First-principles data

Task: estimate the optB88-vdW//rev-vdW-DF2 result for CH₂ adsorbed on (CH₃)₃CN-precovered Mo(110) with 2.9 (CH₃)₃CN per nm² (supercell area of 1.75 nm²) (remark: the same calculation in rev-vdW-DF2 missed its lab check on clean surfaces).
Answer: E_f (vs. CH₄(g), H₂(g)) 0.40 eV

Q: What does optB88-vdW//rev-vdW-DF2 give for BH_ads on iridium (100) (remark: the same calculation in rev-vdW-DF2 missed its lab check)?
A: The E_f (vs. BH₃(g), H₂(g)) is -2.47 eV.

Q: What does rev-vdW-DF2 give for Ta(cyclo[CCHCHCHCH]) adsorbed on Si-terminated TaSi2(10-12) precovered with 11.8 Si per nm² (supercell area of 1.53 nm²) (remark: this method missed its lab check on clean surfaces)?
A: The formation energy relative to Ta(s), CH₄(g) and H₂(g) is 3.98 eV and the E_ads − E_ads(clean surface), positive if weaker is -0.19 eV.

Q: What does RPBE//rev-vdW-DF2 give for CF adsorbed on Ru(0001) precovered with 9.8 O per nm² (1.02 nm² cell) (remark: the same calculation in rev-vdW-DF2 missed its lab check on clean surfaces)?
A: The E_f [CH₄(g)/HF(g)/H₂(g) reference] is 2.36 eV and the E_ads − E_ads(clean surface), positive if weaker is 0.79 eV.